Computed values

rhombohedral Ge7Si4C3 [R3m, rhombohedral], neutral germanium vacancy (V(Ge)) (site 2 of 7), vs. pure elements, 42 atoms/cell / r2SCAN+SOC (remark: doubtful: it includes the strain energy of another functional's geometry) / defect formation energy: 1.61 eV
Mg2Rh2Zn [P4/mbm], neutral Zn vacancy, 40-atom cell, from the pure elements / r2SCAN / defect formation energy: 2.97 eV
tetragonal Mg5Rh4In [P4/mmm, tetragonal], neutral interstitial magnesium (Mg(i)), vs. pure elements, 40 atoms/cell / optB88-vdW (remark: doubtful: it includes the strain energy of another functional's geometry) / defect formation energy: 3.68 eV
triclinic NaAuPbTe2 [P-1, triclinic], neutral tellurium vacancy (V(Te)), vs. pure elements, 30 atoms/cell / SG4 (remark: doubtful: it includes the strain energy of another functional's geometry) / defect formation energy: 1.70 eV
Y2ZnMnO6 [C2/m], neutral O interstitial, 40-atom cell, from the pure elements / LDA (remark: doubtful: it includes the strain energy of another functional's geometry) / defect formation energy: 2.42 eV
tetragonal Au12CuIn3 [P4/mmm, tetragonal], neutral indium vacancy (V(In)) (site 2 of 2), vs. pure elements, 32 atoms/cell / r2SCAN+rVV10 / defect formation energy: 0.91 eV
rhombohedral FeCo2 [R3m, rhombohedral], neutral iron vacancy (V(Fe)) (6-fold site), iron-rich, 24 atoms/cell / HSE06 (remark: doubtful: it includes the strain energy of another functional's geometry) / defect formation energy: -0.68 eV
2H-VSe2, neutral oxygen interstitial (O(i)), vanadium-rich, 24 atoms/cell / LDA (remark: doubtful: it includes the strain energy of another functional's geometry) / defect formation energy: 2.01 eV